Calculations on Ir at the N position in TaN (space group P-6m2) (rich limits set by the pure elements or spontaneous vacancies, ignoring other compounds) with RPBE on r2SCAN geometries (remark: not checked against measurements) yield an Ir impurity formation energy in the Ta-rich limit, referenced to bulk Ir of 7.36 eV and an Ir impurity formation energy in the N-rich limit, referenced to bulk Ir of 9.25 eV.

With PBEsol on r2SCAN geometries, we obtain for Fe at the Ti position in Ti2AlC (space group P6_3/mmc) (remark: not checked against measurements) a dissolution energy of Fe with elemental bulk Fe and Ti as reference states of 1.84 eV.

Calculations on Y at the Mo position in Mo3Si (space group Pm-3n) (rich limits set by the pure elements or spontaneous vacancies, ignoring other compounds) with optB86b-vdW on r2SCAN geometries (remark: not checked against measurements) yield an Y impurity formation energy in the Mo-rich limit, referenced to bulk Y of 1.48 eV and an Y impurity formation energy in the Si-rich limit, referenced to bulk Y of 1.08 eV.

With RPBE on rescaled r2SCAN geometries, we obtain for chlorine trapped by the tantalum vacancy in TaSi2 (space group P6_222) (Cl next to 5 Si and 1 Ta, including the vacancy's formation, Cl taken from HCl with release of H2, removed Ta referred to the pure element) (remark: not checked against measurements) an E_sol (no ZPE) of 6.66 eV and a ΔE_sol (with r2SCAN ZPE correction) of 6.66 eV.

With PBE0-D3(BJ) on r2SCAN+rVV10 geometries, we obtain for one Kr atom in amorphous SnO2 (at one cell's lowest site, centred 1.86 Å from the nearest atom of the undisturbed glass, closest contact Kr to O 2.63 Å) (remark: not checked against measurements; a learned potential made the glass) a solution energy E_sol (gas-phase reference, negative = bound) of 3.00 eV.

Calculations on an interstitial Ag atom in organosilicate glass (SiCOH) with a single methyl group per Si (charge +2, Fermi level at mid-gap, mean over cells' lowest sites) with DD-PBE0 on r2SCAN geometries (remark: not checked against measurements; the glass is a bond-switching model; this method may prefer other sites) yield a solution energy relative to a free silver atom of 3.68 eV.

With PBEsol on r2SCAN geometries, we obtain for Be on V's site in V2N (space group P-31m) (remark: not checked against measurements) a dissolution energy of Be with elemental bulk Be and V as reference states of 1.84 eV.

Calculations on Hf at the Mo position in MoC (space group P-6m2) (rich limits set by the pure elements or spontaneous vacancies, ignoring other compounds) with optB86b-vdW on r2SCAN geometries (remark: not checked against measurements) yield a Hf impurity formation energy in the Mo-rich limit, referenced to bulk Hf of 0.52 eV and a Hf impurity formation energy in the C-rich limit, referenced to bulk Hf of 0.07 eV.

With PBEsol on r2SCAN geometries, we obtain for Mo at the Ti position in Ti3SiC2 (space group P6_3/mmc) (the lowest of the inequivalent sites) (remark: not checked against measurements) a dissolution energy of Mo with elemental bulk Mo and Ti as reference states of 1.01 eV.

Calculations on rhodium interstitial in amorphous Si2N2O (charge -1, Fermi level at mid-gap, mean over cells' lowest sites) with r2SCAN+rVV10 on r2SCAN geometries (remark: not checked against measurements; a learned potential made the glass) yield a solution energy with respect to elemental bulk Rh of 1.67 eV and a solution energy relative to a free rhodium atom of -4.12 eV.

With optB86b-vdW on r2SCAN geometries, we obtain for Ag on N's site in VN (space group P-6m2) (remark: not checked against measurements) a solution energy of Ag relative to bulk Ag and N2 of 11.83 eV.

Calculations on silver interstitial in amorphous Ru50Zr50 (relaxed from the largest voids, mean over sites) with RPBE on r2SCAN geometries (remark: not checked against measurements; a learned potential made the glass) yield a solution energy with respect to elemental bulk Ag of 0.49 eV and a saddle-point solution energy of the lowest-barrier hop vs. bulk Ag of 1.52 eV.